RuAsP (Pmn21), at 600 K | r²SCAN | frequency below which heat is carried in 100 nm grains (50%): 128 cm-1 | frequency below which heat is carried in 100 nm grains (90%): 229 cm-1
Ba2Ta2O7 (C2/m) | r²SCAN | highest polar longitudinal frequency: 939 cm-1
C4H6N11NaO2 (C2/c), electrons in the conduction band | r2SCAN + spin-orbit coupling | Seebeck coefficient at 600 K (doping 1e+18 per cm³): -755 μV/K | Seebeck coefficient at 600 K (doping 1e+19 per cm³): -556 μV/K | Seebeck coefficient at 600 K (doping 1e+20 per cm³): -358 μV/K | Seebeck coefficient at 600 K (doping 1e+21 per cm³): -158 μV/K
Sr2CuZn2P3 (P63/mmc) | r²SCAN | rms displacement along one axis at 0 K (Sr): 0.041 Å | rms displacement along one axis at 0 K (Cu): 0.045 Å | rms displacement along one axis at 0 K (Zn): 0.047 Å | rms displacement along one axis at 0 K (P): 0.050 Å
BaYCuTe3 (Cmcm) | r2SCAN+rVV10 | rms displacement along one axis at 298 K (Ba): 0.121 Å | rms displacement along one axis at 298 K (Y): 0.103 Å | rms displacement along one axis at 298 K (Cu): 0.140 Å | rms displacement along one axis at 298 K (Te): 0.103 Å
Y2Cu(SO4)2(TeO3)2 (P-1) | r²SCAN | rms displacement along one axis at 298 K (Y): 0.079 Å | rms displacement along one axis at 298 K (Cu): 0.085 Å | rms displacement along one axis at 298 K (Te): 0.080 Å | rms displacement along one axis at 298 K (S): 0.082 Å | rms displacement along one axis at 298 K (O): 0.105 Å
Mg3Ru2 (P4132) | r²SCAN | resistivity rise at 300 K: 0.37 % per K | resistivity at 77 K: 8.3 μΩ cm | resistivity of 8nm wire along best of three axes at 300 K: 85 μΩ cm | current weighted mean free path at 300 K: 5.9 nm | Drude lifetime at 300 K: 17 fs | electronic thermal conductivity by Wiedemann Franz at 300 K: 12 W/(m K)
Ca3La3(BO3)5 (P63mc), temperature: 600 K | r²SCAN | cubic forces at classical thermal displacements percent of harmonic: 19 | four phonon percent of heat carrying phonons scattering: 14 | tunnelling percent of conductivity: 58
LaMg4Cu (P-62m) | r²SCAN | plasma energy: 3.4 eV | root mean square Fermi speed: 0.41 ×10⁶ m/s | coupling weighted logarithmic mean phonon energy: 13 meV | coupling weighted root mean square phonon energy: 17 meV | lambda times mean square phonon energy: 100 meV² | phonon energy below which half of lambda lies: 12 meV
BaSrGa2Ge2 (P63/mmc) | r²SCAN | plasma energy: 3.2 eV | root mean square Fermi speed: 0.52 ×10⁶ m/s | states of both spins at Fermi level: 0.38 per eV per atom | electron phonon coupling lambda: 1.11 | transport electron phonon coupling: 1.15 | phonon energy below which half of the transport coupling lies: 6.4 meV
ZnSnAsP (R3m), temperature: 600 K | r²SCAN | median speed (heat carriers along the worst direction): 1.3 km/s | median lifetime (heat carriers along the worst direction): 39 ps
Ba4PtO6 (R-3c) | r²SCAN (remark: without LO-TO splitting) | top optical phonon: 513 cm-1
TbHg (Pm-3m) | r²SCAN | plasma energy: 4.6 eV | root mean square Fermi speed: 0.53 ×10⁶ m/s | states of both spins at Fermi level: 0.75 per eV per atom | electron phonon coupling lambda: 0.67 | transport electron phonon coupling: 0.80 | phonon energy below which half of the transport coupling lies: 6.1 meV
Gd4Ga2O9 (P21/c) | r²SCAN | rms displacement at 298 K (O, a): 0.085 Å | rms displacement at 298 K (O, b): 0.084 Å | rms displacement at 298 K (O, c): 0.092 Å
K2Sn2Se5 (C2/c) | r2SCAN+rVV10 | isochoric specific heat at 298 K: 0.305 J/(g K)
AgInHfS4 (Imma), electrons | r2SCAN + spin-orbit coupling (remark: The undoped crystal's own electrons and holes change the coefficient by 10 μV/K or more up to 10¹⁸ per cm³ at 900 K, and the second set's often at heavier doping and lower temperature too. Those values hang on the gap, and on giving electrons and holes the same relaxation time. r2SCAN usually makes a gap too narrow. HSE06 gives these bands a gap of 1.55 eV) | Seebeck coefficient at 600 K (doping 1e+18 per cm³): -470 μV/K | Seebeck coefficient at 600 K (doping 1e+19 per cm³): -277 μV/K | Seebeck coefficient at 600 K (doping 1e+20 per cm³): -120 μV/K | Seebeck coefficient at 600 K (doping 1e+21 per cm³): -75 μV/K